Calculated properties

We ran RPBE on an isolated N adatom on the clean (001) surface of tetragonal β-Mo$_2$N-type W$_2$N (remark: the same calculation in r2SCAN+rVV10 missed its lab check on barriers; the adatom is metastable, as it's lower once it enters or rearranges the surface; the surface is metastable, as it has a lower form) and found that its lowest-barrier direction's hop activation energy is 0.551 eV and its ΔE$_{hop}$, second easiest direction is 0.876 eV.
We ran PBEsol on a single Mg atom adsorbed on clean MgO(100) (remark: the same calculation in r2SCAN+rVV10 missed its lab check on barriers) and found that its lowest-barrier direction's hop activation energy is 0.265 eV.
When an individual Ru adatom on Rh(111) at +3% (tensile) in-plane biaxial strain is calculated with r2SCAN+rVV10 (remark: not checked against measurements; functionals disagree on its spin; the slab's magnetism may be an artefact), the lowest-barrier direction's hop activation energy is 0.212 eV.
We ran PBEsol on a H adatom on Mo(110) (remark: the same calculation in r2SCAN+rVV10 missed its lab check on barriers) and found that its lowest-barrier direction's hop activation energy is 0.109 eV and its ΔE$_{hop}$, second easiest direction is 0.183 eV.
When a single Ru adatom on Co(0001) with Cu in a quarter of its top layer is calculated with r2SCAN+rVV10 (remark: not checked against measurements; the added element's arrangement is assumed), the lowest-barrier direction's hop activation energy is 0.626 eV.
We ran RPBE on a F adatom on Ag(111) (remark: the same calculation in r2SCAN+rVV10 missed its lab check on barriers) and found that its lowest-barrier direction's hop activation energy is 0.093 eV.
When a single C atom adsorbed on clean TiN(111) with Ti as the outermost layer is calculated with r2SCAN+rVV10 (remark: this method missed its lab check on barriers; the program warned about an electronic state; the slab's magnetism may be an artefact), the lowest-barrier direction's hop activation energy is 0.961 eV.
We ran PBEsol on a single Mo adatom on one layer of pseudomorphic Ag on Pt(111) (remark: not checked against measurements; the added element's arrangement is assumed) and found that its lowest-barrier direction's hop activation energy is 0.045 eV.
When a Cu adatom on Ta(100) is calculated with r2SCAN+rVV10 (remark: this method missed its lab check on barriers), the lowest-barrier direction's hop activation energy is 0.747 eV.
We ran HSE06//r2SCAN+rVV10 on a single N adatom on bare AlN(10-10) (remark: the same calculation in r2SCAN+rVV10 missed its lab check on barriers; assumes that the spin changes freely along the path) and found that its lowest-barrier direction's hop activation energy is 1.832 eV.
We ran r2SCAN+rVV10 on a single Ru adatom on two layers of pseudomorphic Cu on Ir(111) (remark: not checked against measurements; the adatom is metastable, as it's lower once it enters or rearranges the surface; it's partly embedded in the top layer; the added element's arrangement is assumed) and found that its lowest-barrier direction's hop activation energy is 0.260 eV and its E$_{exch}$, barrier for swapping with a top-layer atom is 0.210 eV.
When Mo/β-Mo$_2$N(001) (single adatom, clean surface) is calculated with rev-vdW-DF2 (remark: the same calculation in r2SCAN+rVV10 missed its lab check on barriers; the adatom is metastable, as it's lower once it enters or rearranges the surface), the lowest-barrier direction's hop activation energy is 0.699 eV.